Computed values

Formula; Case; Theory; Result
gaseous FeMe⁺; quintet, cation of: methyliron; ωB97X-D3(BJ); Fe-C distance 1.946 Å
gaseous FeMe; name: methyliron; ωB97X-D3(BJ); Fe-C distance 1.968 Å
gaseous Fe(CO)5; -; PBE0-D3(BJ); "Fe-C distance (centre to ligand) 1.794 Å; intrinsic atomic orbital charge on the central Fe 0.51 e; Bader charge on the central Fe 0.73 e"